{"formula": "O5 Pa1 Tl1 V1", "sg": "#15", "xc": "r²SCAN shifted to the HSE06 gap", "refractive index at long wavelengths": 2.13, "electronic permittivity": 4.54, "refractive index at 589 nm": 2.32, "birefringence at long wavelengths": 0.123, "birefringence at 589 nm": 0.198, "onset of direct absorption at 1 per μm [eV]": 2.32}
{"formula": "Al1 Cl3 H2", "sg": "#63", "xc": "r²SCAN+rVV10 shifted to the HSE06 gap", "refractive index at long wavelengths": 1.64, "electronic permittivity": 2.70, "refractive index at 589 nm": 1.66, "birefringence at long wavelengths": 0.045, "birefringence at 589 nm": 0.048, "Abbe number": 51}
{"formula": "boussingaultite ((NH4)2Mg(SO4)2·6H2O)", "measured": "refractive index 1.4786 (boussingaultite, single crystal, at 486.1 nm, middle principal value), size of the birefringence 0.007 (boussingaultite, at 589 nm)", "xc": "r²SCAN+rVV10 shifted to the HSE06 gap", "refractive index at long wavelengths": 1.49, "electronic permittivity": 2.22, "refractive index at 589 nm": 1.50, "birefringence at long wavelengths": 0.011, "birefringence at 589 nm": 0.011, "Abbe number": 87}
{"formula": "Al2 Br8 Ga1 K1", "sg": "#148", "xc": "r²SCAN+rVV10 shifted to the HSE06 gap", "refractive index at long wavelengths": 1.84, "electronic permittivity": 3.38, "refractive index at 589 nm": 1.88, "birefringence at long wavelengths": 0.009, "birefringence at 589 nm": 0.011, "Abbe number": 25}
{"formula": "Ba2 In1 Ir1 O6", "sg": "#12", "xc": "r²SCAN shifted to the HSE06 gap", "refractive index at long wavelengths": 2.81, "electronic permittivity": 7.90, "refractive index at 589 nm": 1.55, "birefringence at long wavelengths": 0.433, "birefringence at 589 nm": 0.585, "onset of direct absorption at 1 per μm [eV]": 1.23}
{"formula": "K2Ru(OH)6", "sg": "P-1", "xc": "r²SCAN shifted to the HSE06 gap", "refractive index at long wavelengths": 1.77, "electronic permittivity": 3.15, "refractive index at 589 nm": 1.84, "birefringence at long wavelengths": 0.058, "birefringence at 589 nm": 0.104, "onset of direct absorption at 1 per μm [eV]": 2.50}
{"formula": "Cd1 O6 P2 Rb2", "sg": "#166", "xc": "r²SCAN shifted to the HSE06 gap", "refractive index at long wavelengths": 1.70, "electronic permittivity": 2.91, "refractive index at 589 nm": 1.72, "birefringence at long wavelengths": 0.001, "birefringence at 589 nm": 0.006, "Abbe number": 51}
{"formula": "BaCu2Te2", "sg": "I4/mmm", "xc": "r²SCAN+rVV10 shifted to the HSE06 gap", "refractive index at long wavelengths": 3.26, "electronic permittivity": 10.6, "refractive index at 589 nm": 3.54, "birefringence at long wavelengths": 0.010, "birefringence at 589 nm": 0.729, "onset of direct absorption at 1 per μm [eV]": 0.89}
{"formula": "Br6 Cs5 Na1", "sg": "#12", "xc": "r²SCAN+rVV10 shifted to the HSE06 gap", "refractive index at long wavelengths": 1.64, "electronic permittivity": 2.68, "refractive index at 589 nm": 1.66, "birefringence at long wavelengths": 0.001, "birefringence at 589 nm": 0.001, "Abbe number": 37}
{"formula": "Cl2 Cs3 F6 Re1", "sg": "#12", "xc": "r²SCAN shifted to the HSE06 gap", "refractive index at long wavelengths": 1.57, "electronic permittivity": 2.47, "refractive index at 589 nm": 1.25, "birefringence at long wavelengths": 0.040, "birefringence at 589 nm": 0.715, "onset of direct absorption at 1 per μm [eV]": 2.02}
{"formula": "Cu1 In1 P2 Se6", "sg": "#163", "xc": "r²SCAN+rVV10 shifted to the HSE06 gap", "refractive index at long wavelengths": 2.93, "electronic permittivity": 8.57, "refractive index at 589 nm": 3.41, "birefringence at long wavelengths": 0.515, "birefringence at 589 nm": 0.745, "onset of direct absorption at 1 per μm [eV]": 1.70}
{"formula": "B2 In2 Mg1 O6", "sg": "#2", "xc": "r²SCAN shifted to the HSE06 gap", "refractive index at long wavelengths": 1.91, "electronic permittivity": 3.64, "refractive index at 589 nm": 1.96, "birefringence at long wavelengths": 0.199, "birefringence at 589 nm": 0.238, "Abbe number": 21}
{"formula": "BaSr2RhO6", "sg": "P21/c", "xc": "r²SCAN shifted to the HSE06 gap", "refractive index at long wavelengths": 2.58, "electronic permittivity": 6.66, "refractive index at 589 nm": 3.35, "birefringence at long wavelengths": 0.062, "birefringence at 589 nm": 0.640, "onset of direct absorption at 1 per μm [eV]": 1.59}
{"formula": "La3Al5O12 garnet", "xc": "r²SCAN shifted to the HSE06 gap", "refractive index at long wavelengths": 1.84, "electronic permittivity": 3.38, "refractive index at 589 nm": 1.86, "Abbe number": 57, "onset of direct absorption at 1 per μm [eV]": 5.89, "calculated onset above band gap [eV]": 0.69}
{"formula": "(NH3OH)2SiF6·2H2O", "sg": "C2/c", "xc": "r²SCAN+rVV10 shifted to the HSE06 gap", "refractive index at long wavelengths": 1.44, "electronic permittivity": 2.09, "refractive index at 589 nm": 1.45, "birefringence at long wavelengths": 0.044, "birefringence at 589 nm": 0.045, "Abbe number": 110}
{"formula": "Br6 Mn1 Na3", "sg": "#15", "xc": "r²SCAN+U+rVV10 shifted to the HSE06 gap", "refractive index at long wavelengths": 2.12, "electronic permittivity": 4.48, "refractive index at 589 nm": 1.44, "birefringence at long wavelengths": 0.364, "birefringence at 589 nm": 0.334, "onset of direct absorption at 1 per μm [eV]": 0.96}
{"formula": "Bi1 Dy1 Rb2 Se4", "sg": "#10", "xc": "r²SCAN+rVV10 shifted to the HSE06 gap", "refractive index at long wavelengths": 2.58, "electronic permittivity": 6.67, "refractive index at 589 nm": 2.86, "birefringence at long wavelengths": 0.217, "birefringence at 589 nm": 0.345, "onset of direct absorption at 1 per μm [eV]": 2.73}
{"formula": "Mn2 O4 Zn1", "sg": "#70", "measured": "Mn2 O4 Zn1 (hetaerolite, I41/amd): refractive index 2.14 (at 589 nm, along c)", "xc": "r²SCAN+U shifted to the HSE06 gap", "refractive index at long wavelengths": 2.12, "electronic permittivity": 4.49, "refractive index at 589 nm": 2.20, "birefringence at long wavelengths": 0.275, "birefringence at 589 nm": 0.288, "Abbe number": 16}
{"formula": "C2H3AgN3O4Re", "sg": "#2", "xc": "r²SCAN+rVV10 shifted to the HSE06 gap", "refractive index at long wavelengths": 1.90, "electronic permittivity": 3.62, "refractive index at 589 nm": 1.95, "birefringence at long wavelengths": 0.118, "birefringence at 589 nm": 0.118, "Abbe number": 29}
{"formula": "C7H11ClN2O2S", "sg": "P-1", "xc": "r²SCAN+rVV10 shifted to the HSE06 gap", "refractive index at long wavelengths": 1.75, "electronic permittivity": 3.07, "refractive index at 589 nm": 1.79, "birefringence at long wavelengths": 0.312, "birefringence at 589 nm": 0.356, "Abbe number": 24}
{"formula": "Br1 Cl1 S2 Y2", "sg": "#25", "xc": "r²SCAN+rVV10 shifted to the HSE06 gap", "refractive index at long wavelengths": 2.09, "electronic permittivity": 4.37, "refractive index at 589 nm": 2.17, "birefringence at long wavelengths": 0.131, "birefringence at 589 nm": 0.168, "Abbe number": 19}
{"formula": "Ge1 Se1", "sg": "#87", "measured": "Ge1 Se1 (Pnma): refractive index 4.25 (at 589 nm)", "xc": "r²SCAN+rVV10 shifted to the HSE06 gap", "refractive index at long wavelengths": 4.00, "electronic permittivity": 16.0, "refractive index at 589 nm": 5.04, "birefringence at long wavelengths": 1.684, "birefringence at 589 nm": 2.273, "onset of direct absorption at 1 per μm [eV]": 1.52}
{"formula": "ScGeNbO6", "sg": "P42nm", "xc": "r²SCAN shifted to the HSE06 gap", "refractive index at long wavelengths": 2.13, "electronic permittivity": 4.54, "refractive index at 589 nm": 2.19, "birefringence at long wavelengths": 0.107, "birefringence at 589 nm": 0.111, "Abbe number": 28}
{"formula": "Br6 Cu1 Ir1 Tl1", "sg": "#5", "xc": "r²SCAN+rVV10 shifted to the HSE06 gap", "refractive index at long wavelengths": 2.50, "electronic permittivity": 6.25, "refractive index at 589 nm": 1.96, "birefringence at long wavelengths": 0.259, "birefringence at 589 nm": 0.258, "onset of direct absorption at 1 per μm [eV]": 1.30}